compound & space group & method & result \\
\hline
monoclinic Cu5 Gd3 S8 Tl2 & Cm, monoclinic & DFT (r2SCAN) & largest spin moment within a sphere 6.95 μB \\
tetragonal Ce1 Ga2 Pd2 & P4/nmm, tetragonal & DFT (r2SCAN) & largest spin moment within a sphere 1.01 μB \\
K4VBr6 & R-3c & r2SCAN+U+rVV10 & largest spin moment within a sphere 2.61 μB; mean spin splitting in the top 1 eV of filled states 0.001 eV; mean spin splitting in the bottom 1 eV of empty states 0.005 eV; best other order less best altermagnet 0.1 meV per magnetic atom \\
rhombohedral F6 K4 V1 & R$\bar{3}$c, rhombohedral & r2SCAN+U & largest spin moment within a sphere 2.27 μB; mean spin splitting in the top 1 eV of filled states 0.000 eV; mean spin splitting in the bottom 1 eV of empty states 0.002 eV \\
monoclinic Cr1 O7 P2 Sr1 & P2$_1$/c, monoclinic & r2SCAN+U & largest spin moment within a sphere 3.08 μB; best other order less best altermagnet -3.6 meV per magnetic atom \\
orthorhombic Cl2 Cu2 Fe1 O1 & Cmc2$_1$, orthorhombic & r2SCAN+U & largest spin moment within a sphere 3.17 μB; mean spin splitting in the top 1 eV of filled states 0.019 eV; mean spin splitting in the bottom 1 eV of empty states 0.058 eV; best other order less best altermagnet -0.1 meV per magnetic atom \\
AgIrO4 & P-1 & DFT (r2SCAN) & largest spin moment within a sphere 0.30 μB \\
orthorhombic Fr2 Mn1 Po2 & Ibam, orthorhombic & r2SCAN+rVV10 & largest spin moment within a sphere 4.40 μB \\